CdS (cadmium sulfide) (No. 216) (tensile axis ∥ [110], all other σij = 0) was studied in r2SCAN (remark: on a coarse k-mesh that may miss the band edges), where its band gap at the r2SCAN maximum stress equals 1.23 eV.
Within r2SCAN, cleavage along the (111) plane of SrO (strontium oxide) (No. 225) (cleavage between adjacent Sr and O planes spaced 1.49 Å apart) (remark: on a k-mesh that may miss the band edges) is found to have a calculated band-gap energy at an unrelaxed cleavage opening of 0.15 Å of 3.61 eV, a calculated band-gap energy at an unrelaxed cleavage opening of 0.3 Å of 3.17 eV, a calculated band-gap energy at an unrelaxed cleavage opening of 0.45 Å of 2.62 eV, a calculated band-gap energy at an unrelaxed cleavage opening of 0.6 Å of 2.05 eV, a calculated band-gap energy at an unrelaxed cleavage opening of 0.8 Å of 1.31 eV and a calculated band-gap energy at an unrelaxed cleavage opening of 0.98 Å of 0.73 eV.
Within r2SCAN, cleavage along the (110) plane of BaZrO3 (barium zirconate) (No. 221) (cubic perovskite, a cut that splits one atomic plane's atoms between the two sides, O outermost on both sides) (remark: this cut was chosen for its relaxed work, and a flat one may break fewer bonds; on a k-mesh that may miss the band edges) is found to have a calculated band-gap energy at an unrelaxed cleavage opening of 0.15 Å of 3.59 eV, a calculated band-gap energy at an unrelaxed cleavage opening of 0.3 Å of 3.26 eV, a calculated band-gap energy at an unrelaxed cleavage opening of 0.45 Å of 2.97 eV, a calculated band-gap energy at an unrelaxed cleavage opening of 0.6 Å of 2.76 eV, a calculated band-gap energy at an unrelaxed cleavage opening of 0.8 Å of 2.57 eV and a calculated band-gap energy at an unrelaxed cleavage opening of 1.05 Å of 2.45 eV.
Within r2SCAN, cleavage along the (10-10) plane of CdSe (cadmium selenide) (No. 186) (WZ, layer spacing at cut 2.50 Å, both faces Cd–Se terminated) (remark: on a k-mesh that may miss the band edges) is found to have a calculated energy gap Eg after rigid separation to a large distance of 0.86 eV.
Within r2SCAN, BAs (boron arsenide) (No. 216) (strained along the (100) plane normal, no lateral cell relaxation) (remark: on a coarse k-mesh that may miss the band edges) is found to have a band gap at the r2SCAN maximum stress of 0.00 eV.
Cleavage along the (01-12) plane of SiC (silicon carbide) (No. 186) (4H polytype, a corrugated cut whose sides interlock by 0.10 Å, with C outermost on one side and Si on the other) was studied in r2SCAN (remark: on a k-mesh that may miss the band edges), where its calculated band-gap energy at an unrelaxed cleavage opening of 0.15 Å equals 2.56 eV, its calculated band-gap energy at an unrelaxed cleavage opening of 0.3 Å equals 2.36 eV, its calculated band-gap energy at an unrelaxed cleavage opening of 0.45 Å equals 1.92 eV, its calculated band-gap energy at an unrelaxed cleavage opening of 0.6 Å equals 1.43 eV, its calculated band-gap energy at an unrelaxed cleavage opening of 0.65 Å equals 1.27 eV and its calculated band-gap energy at an unrelaxed cleavage opening of 0.8 Å equals 0.77 eV.
Cleavage along the (01-12) plane of LiTaO3 (lithium tantalate) (No. 161) (LiNbO3 structure, interlayer spacing of 1.03 Å at the cleavage plane before separation, one face Li-terminated and the other O-terminated) was studied in r2SCAN (remark: may depend on the slab's thickness; on a k-mesh that may miss the band edges), where its calculated energy gap Eg after rigid separation to a large distance equals 0.00 eV.
BN (P63/mmc) (layered hexagonal structure, in shear on (10-10) along [-12-10], other stresses relaxed) was studied in HSE06 on r²SCAN+rVV10 geometries (remark: past the first instability in r2SCAN+rVV10; on a coarse k-mesh that may miss the band edges), where its band gap at the r2SCAN+rVV10 ideal strength equals 2.77 eV.
Cleavage along the (110) plane of CaO (calcium oxide) (No. 225) (both surfaces Ca–O terminated, initial interplanar distance 1.69 Å at the cleavage plane) was studied in r2SCAN (remark: on a k-mesh that may miss the band edges), where its calculated band-gap energy at an unrelaxed cleavage opening of 0.15 Å equals 4.16 eV, its calculated band-gap energy at an unrelaxed cleavage opening of 0.3 Å equals 4.08 eV, its calculated band-gap energy at an unrelaxed cleavage opening of 0.45 Å equals 3.97 eV, its calculated band-gap energy at an unrelaxed cleavage opening of 0.6 Å equals 3.86 eV, its calculated band-gap energy at an unrelaxed cleavage opening of 0.8 Å equals 3.72 eV and its calculated band-gap energy at an unrelaxed cleavage opening of 1.05 Å equals 3.60 eV.
AlAs (aluminum arsenide) (No. 216) (tensile axis ∥ [210], all other σij = 0) was studied in r2SCAN (remark: on a k-mesh that may miss the band edges), where its calculated band gap at 27.5% tensile strain equals 0.00 eV and its calculated band gap at 30% tensile strain equals 0.00 eV.
Within r2SCAN, (100) cleavage with Sb replacing Si atoms at the fracture plane in Si (silicon) (No. 227) (Sb areal density 1.69 nm⁻², i.e. 1 per 4 in-plane primitive cells, uncharged cell, interlayer spacing 1.36 Å at the cut) (remark: on a k-mesh that may miss the band edges) is found to have a calculated band-gap energy at an unrelaxed cleavage opening of 2.2 Å of 0.00 eV.
GaSb (gallium antimonide) (No. 216) (tensile axis ∥ [110], all other σij = 0) was studied in r2SCAN (remark: on a coarse k-mesh that may miss the band edges), where its band gap at the r2SCAN maximum stress equals 0.00 eV.
CdTe (cadmium telluride) (No. 216) (tensile axis ∥ [221], all other σij = 0) was studied in HSE06 on r²SCAN geometries (remark: on a coarse k-mesh that may miss the band edges), where its band gap at the r2SCAN maximum stress equals 1.00 eV.
Within r2SCAN, InAs (F-43m) (under a constant hydrostatic pressure of 8 GPa, in tension along [111], other stresses relaxed, stress and strain counted from the hydrostatic state) (remark: on a coarse k-mesh that may miss the band edges) is found to have a band gap at the r2SCAN maximum stress of 0.00 eV.
BP (boron phosphide) (No. 216) (under (111)[-1-12] shear, all other stress components relaxed) was studied in r2SCAN (remark: on a k-mesh that may miss the band edges), where its calculated band gap at 17.5% shear strain equals 0.00 eV, its calculated band gap at 21% shear strain equals 0.00 eV, its calculated band gap at 24.5% shear strain equals 0.00 eV, its calculated band gap at 26.2% shear strain equals 0.00 eV, its calculated band gap at 28% shear strain equals 0.00 eV and its calculated band gap at 31.5% shear strain equals 0.00 eV.
A periodically ordered alloy containing 1 Si_Ga per 8 Ga lattice sites in GaN (gallium nitride) (No. 186) (WZ structure, P3m1 Ga7SiN8 cell, charge state q = 0, tension ∥ [0001], other σij = 0) was studied in r2SCAN (remark: on a k-mesh that may miss the band edges), where its calculated bandgap between the highest occupied and lowest unoccupied states when strained 11.9% in tension (zero if the guest species contributes free carriers) equals 0.00 eV, its calculated bandgap between the highest occupied and lowest unoccupied states when strained 12.5% in tension (zero if the guest species contributes free carriers) equals 0.00 eV, its calculated bandgap between the highest occupied and lowest unoccupied states when strained 13.1% in tension (zero if the guest species contributes free carriers) equals 0.00 eV, its calculated bandgap between the highest occupied and lowest unoccupied states when strained 13.8% in tension (zero if the guest species contributes free carriers) equals 0.00 eV and its calculated bandgap between the highest occupied and lowest unoccupied states when strained 15% in tension (zero if the guest species contributes free carriers) equals 0.00 eV.
Within r2SCAN, SnO2 (tin dioxide) (No. 136) (rutile-type, [100] uniaxial tension, all other stress components relaxed) (remark: past the first instability in r2SCAN; on a coarse k-mesh that may miss the band edges) is found to have a band gap at the r2SCAN maximum stress of 1.31 eV.
A periodically ordered alloy containing 1 Y_In per 8 In lattice sites in InP (indium phosphide) (No. 216) (neutral In7YP8 supercell, space group F-43m, uniaxial tension along [111], all other stress components relaxed) was studied in r2SCAN (remark: on a k-mesh that may miss the band edges), where its calculated bandgap between the highest occupied and lowest unoccupied states when strained 12.5% in tension (zero if the guest species contributes free carriers) equals 0.20 eV, its calculated bandgap between the highest occupied and lowest unoccupied states when strained 15% in tension (zero if the guest species contributes free carriers) equals 0.12 eV, its calculated bandgap between the highest occupied and lowest unoccupied states when strained 15.8% in tension (zero if the guest species contributes free carriers) equals 0.12 eV, its calculated bandgap between the highest occupied and lowest unoccupied states when strained 16.2% in tension (zero if the guest species contributes free carriers) equals 0.13 eV, its calculated bandgap between the highest occupied and lowest unoccupied states when strained 16.9% in tension (zero if the guest species contributes free carriers) equals 0.16 eV and its calculated bandgap between the highest occupied and lowest unoccupied states when strained 17.5% in tension (zero if the guest species contributes free carriers) equals 0.20 eV.
Within HSE06 on r²SCAN geometries, ZnO (zinc oxide) (No. 186) (wurtzite, [0001] tension at a fixed hydrostatic pressure of 4 GPa, other stress components relaxed, stress and strain relative to the hydrostatic state) (remark: on a coarse k-mesh that may miss the band edges) is found to have a band gap at the r2SCAN maximum stress of 1.40 eV.
Within r²SCAN+rVV10, WS2 (tungsten disulfide) (No. 194) (2H structure, (0001)[2-1-10] shear strain applied, other strain components free to relax) (remark: on a k-mesh that may miss the band edges) is found to have a calculated band gap at 7.9% shear strain of 1.21 eV, a calculated band gap at 8.8% shear strain of 1.22 eV and a calculated band gap at 10.5% shear strain of 1.24 eV.